compound, space group, case, method, remark, result
PtPdSi, P4/nmm, "Pt_{Pd}⁰, 24-atom cell", PBEsol, -, density of states within about 0.4 eV of the Fermi energy 0.212 states/eV per atom
La2Ni4SbAs3, P-4m2, -, r²SCAN+SOC, -, density of states within about 0.4 eV of the Fermi energy 0.524 states/eV per atom
MoAl₅, P6₃22, "Be_{Al} (site 1 of 3), 1 in 40", PBEsol, -, density of states within about 0.4 eV of the Fermi energy 0.208 states/eV per atom
Pd₇ZnAs₂Te₂, I4/mmm, -, HSE06, -, density of states within about 0.4 eV of the Fermi energy 0.301 states/eV per atom
BaMg2AgZn, I4mm, "Cd substituting for Ag, 1 in 9", HISS, -, density of states within about 0.4 eV of the Fermi energy 0.568 states/eV per atom
ZrAuZn₄, P6/mmm, "V_{Zn}⁰, 36-atom cell", r2SCAN, -, density of states within about 0.4 eV of the Fermi energy 0.384 states/eV per atom
Zr2Ni2Sn, P42/mnm, -, LDA, -, density of states within about 0.4 eV of the Fermi energy 0.580 states/eV per atom
Sc₆IrTe₂, P31m, "Pb_{Ir}, 1 in 6", HISS, -, density of states within about 0.4 eV of the Fermi energy 0.666 states/eV per atom
MgLa₂Rh₃Ge₄, P4̄m2, -, LAK, -, density of states within about 0.4 eV of the Fermi energy 0.580 states/eV per atom
Ta₅VSn₂, P4̄m2, "In_{Sn}, 1 in 8", r²SCAN+SOC, -, density of states within about 0.4 eV of the Fermi energy 1.047 states/eV per atom
Zr2MoFe3, R-3m, "Y substituting for Zr, 1 in 12", r²SCAN+rVV10, -, density of states within about 0.4 eV of the Fermi energy 0.706 states/eV per atom; cell spin magnetic moment 0.078 μB; largest local magnetic moment (spin contribution) 2.525 μB
BaLaTi₂O₆, P4/mmm, "V_{Ti}⁰, 30-atom cell", HISS, -, density of states within about 0.4 eV of the Fermi energy 0.244 states/eV per atom
Co₂Pt₂Ni₃, Cm, -, r2SCAN, -, density of states within about 0.4 eV of the Fermi energy 1.001 states/eV per atom; spin polarisation of the electronic states near the Fermi level -68.32 %; largest local magnetic moment (spin contribution) 1.976 μB
MnCo₂Sn, P4/mmm, "Co_{Sn}⁰, 32-atom cell", r²SCAN+rVV10, -, density of states within about 0.4 eV of the Fermi energy 0.702 states/eV per atom; spin polarisation of the electronic states near the Fermi level -15.56 %; cell spin magnetic moment 45.83 μB; largest local magnetic moment (spin contribution) 3.518 μB
Ge₅Si₂C, Cmm2, "Geᵢ⁰, 32-atom cell", PBEsol, -, density of states within about 0.4 eV of the Fermi energy 0.231 states/eV per atom
φ-AgIn₂, I4/mcm, -, r2SCAN, -, density of states within about 0.4 eV of the Fermi energy 0.368 states/eV per atom
VSn₃S₈, R3̄m, "Cuᵢ⁰, 24-atom cell", HSE06, -, density of states within about 0.4 eV of the Fermi energy 0.364 states/eV per atom; spin polarisation of the electronic states near the Fermi level 45.42 %; cell spin magnetic moment 3.003 μB; largest local magnetic moment (spin contribution) 1.762 μB
WRh₃, C2/m, -, r2SCAN, -, density of states within about 0.4 eV of the Fermi energy 0.688 states/eV per atom
YTaGe, I4/mmm, "neutral Ge-on-Ta antisite, 30-atom cell", r2SCAN, -, density of states within about 0.4 eV of the Fermi energy 0.741 states/eV per atom
AuCu₅Sn₃Bi₃, P3m1, "Ag_{Cu} (site 1 of 5), 1 in 15", optB86b-vdW, -, density of states within about 0.4 eV of the Fermi energy 0.397 states/eV per atom
Cr₂Ru, Fd3̄m, "V_{Ru}⁰, 24-atom cell", TASK, -, density of states within about 0.4 eV of the Fermi energy 0.792 states/eV per atom
Zr₃NbTe₈, R3̄m, "Al_{Nb}, 1 in 4", r2SCAN, -, density of states within about 0.4 eV of the Fermi energy 0.386 states/eV per atom
Ti2Rh4Ni2B, I4/mmm, "Hf substituting for Ti, 1 in 8", HSE06, -, density of states within about 0.4 eV of the Fermi energy 0.444 states/eV per atom
tungsten diarsenide, C2/m, -, r²SCAN-L, -, density of states within about 0.4 eV of the Fermi energy 0.407 states/eV per atom
TaMo₃Si₂Ge₆, Pm, "Ta_{Mo}⁰ (next to 5 Ge and 4 Si), 24-atom cell", HSE06, -, density of states within about 0.4 eV of the Fermi energy 0.214 states/eV per atom
In₂BiO₅, C2/c, "Cl_{O} (next to 2 Bi and 2 In), 1 in 20", r2SCAN, "doubtful: the average over energy may be far from the value at the Fermi level itself, and can even change the other way", density of states within about 0.4 eV of the Fermi energy 0.173 states/eV per atom
Ba₂Ga₃Si, Fmmm, "Ga_{Si}⁰, 24-atom cell", r2SCAN, -, density of states within about 0.4 eV of the Fermi energy 0.463 states/eV per atom
Cu3AsS2Se2, Fmm2, "P substituting for As, 1 in 4", r2SCAN, -, density of states within about 0.4 eV of the Fermi energy 0.241 states/eV per atom
LaCoGe, P4/nmm, -, PBEsol, -, density of states within about 0.4 eV of the Fermi energy 0.781 states/eV per atom; spin polarisation of the electronic states near the Fermi level 10.53 %; largest local magnetic moment (spin contribution) 0.471 μB
Cu2Sb-type MnAlGe, P4/nmm, "Cu substituting for Mn, 1 in 8", optB86b-vdW, -, density of states within about 0.4 eV of the Fermi energy 0.477 states/eV per atom; spin polarisation of the electronic states near the Fermi level -13.26 %; cell spin magnetic moment 13.64 μB; largest local magnetic moment (spin contribution) 2.085 μB
Hf₂Pd, Fd3̄m, "V_{Pd}⁰, 24-atom cell", HSE06, -, density of states within about 0.4 eV of the Fermi energy 0.716 states/eV per atom
Sr₆IrRh, Amm2, "V_{Sr}⁰ (site 1 of 4), 24-atom cell", PBEsol, -, density of states within about 0.4 eV of the Fermi energy 0.614 states/eV per atom